DFT results

| Formula | Space group | System | Functional | Remark | Result |
|---|---|---|---|---|---|
| (11-20) ordered Ga0.75Al0.25N surface | R3m | 4.7 Å film | HSEsol+SOC | - | electron affinity 3.7 eV |
| Zn4STeSe2 | Pm | - | SevenNet-l3i5 (machine-learned potential) | - | ΔH_f -0.7 eV per atom |
| La2FeAlO6 | C2/m | substitutional N on the O site (5-fold site), 4.17% N | GGA-PBEsol | doubtful | total magnetic moment per cell 19 μ_B; maximum local spin moment 3.532 μ_B |
| Sc5Fe | C2/m | - | MACE-MPA-0 (machine-learned potential) | without LO-TO splitting | maximum zone-center phonon frequency (no LO-TO splitting) 238 cm-1 |
| RuNiCu8Al2 | P3m1 | neutral Al vacancy defect (next to 8 Cu), 36-atom cell | GGA-PBEsol | - | DOS near E_F (about ±0.4 eV) 0.573 states/eV per atom |
| ScRh3Si7 | R-3c | substitutional Zn on the Si site (9-fold site), 1 in 28 | vdW-DF2 | doubtful: it includes the strain energy of another functional's geometry | substitution energy E_sub -0.3 eV |
| ThAu2In | - | (110) film, about 12 Å thick | r²SCAN | - | calculated band gap E_g 0.0 eV |
| Ca5ZnO6 | C2/m | (010) surface, 5.0 Å film | vdW-DF3-opt2 | - | ionisation energy 3.3 eV |